Computed values

Q: What does rMS-RPBEl give for LuHfN in P-6m2?
A: The mean atomic volume is 16.6 Å3/atom.

Q: What does LDA (VWN) give for ordered TaVW0.5Mo0.5 in P4mm, #99 (cell parameters taken from Ta2V2WCr)?
A: The average DOS within approximately ±0.2 eV of the Fermi level is 0.994 states/eV per atom.

Q: What does HSE06 give for VRu2Si in Fm-3m (at 7.5 GPa) (remark: not the ground state)?
A: The theoretical energy band gap is 0.00 eV.

Task: estimate the r2SCAN result for TiSi4C5 in I-4, #82 (+3.6% biaxial strain in (001), no Poisson relaxation) (remark: without LO-TO splitting).
Answer: ω_max(Γ) 751 1/cm